Calculated properties

* monoclinic S<sub>2</sub>As<sub>2</sub>O<sub>9</sub> (P2<sub>1</sub>/c): LMBJ (remark: doubtful) hole effective mass (harmonic mean over directions) 2.872 m0
* tetragonal SeO<sub>3</sub> (P-42<sub>1</sub>c), at 2 GPa: rev-vdW-DF2 (remark: doubtful) hole effective mass (harmonic mean over directions) 6.495 m0
* monoclinic Lu<sub>2</sub>ScAlO<sub>6</sub> (C2/m), +3% uniaxial strain along [010], other dimensions held: r2SCAN+D3(BJ)-ATM hole effective mass (harmonic mean over directions) 1.395 m0
* tetragonal ZnGaAlS<sub>4</sub> (I-4), -1.2% biaxial strain in the (001) plane: GGA-PBEsol (remark: doubtful) hole effective mass (harmonic mean over directions) 0.489 m0
* monoclinic C<sub>4</sub>H<sub>3</sub>BrN<sub>2</sub> (P2<sub>1</sub>/c), at 1 GPa: r2SCAN+D3(BJ) hole effective mass (harmonic mean over directions) 1.619 m0
* guanajuatite (Bi<sub>2</sub>Se<sub>3</sub>): r²SCAN hole effective mass (harmonic mean over directions) 0.562 m0 [experiment: Bi2Se3 (R-3m): hole mass = 0.25 m_e (1e+19 carriers per cm³, density-of-states, p-type, approximate)]
* HgMn2GeO6 (R3): r²SCAN (remark: doubtful) hole effective mass (harmonic mean over directions) 3.045 m0
* tetragonal ordered CdGe<sub>0.5</sub>Si<sub>0.5</sub>N<sub>2</sub> (I-42m), +3% biaxial strain in the (001) plane, other dimensions held: mBJ hole effective mass (harmonic mean over directions) 1.924 m0
* cubic Zr<sub>4</sub>IrRh<sub>3</sub>As<sub>4</sub> (P-43m): MN15-L hole effective mass (harmonic mean over directions) 0.352 m0
* α-SnSe (Pnma): rev-vdW-DF2 hole effective mass (harmonic mean over directions) 0.266 m0 [experiment: hole mass = 0.15 m_e (orthorhombic, distorted NaCl)]
* tetragonal SrZrO<sub>3</sub> (I4/mcm), at 6 GPa: GLLB-SC (remark: doubtful) hole effective mass (harmonic mean over directions) 3.105 m0
* Li2Si3O7 (Pbcm), -1.6% uniaxial strain along [100]: GGA-PBEsol (remark: doubtful) hole effective mass (harmonic mean over directions) 4.810 m0